DFT results

r²SCAN gives orthorhombic Ga1 Sr4 Zn3 (Pmm2) a volumetric strain ΔV/V0 due to filling with H of 0.3 %, a mean hydrogen binding energy at interstitial sites of 0.60 eV, a number of H atoms inserted per formula unit of 2, an E_hull of the H-filled phase (that phase excluded from the hull) of 83 meV atom⁻¹ and a hydrogen-induced volume expansion per H atom of 0.43 Å^3.